Simulation summary

compound; space group; functional; remark; E_f [eV atom⁻¹]
CrCu3; Pm-3m, No. 221; GGA-PBEsol; not the ground state; 0.3
NbSi2C3; P6_3mc, No. 186; MACE-MPA-0 (machine-learned potential); -; 0.0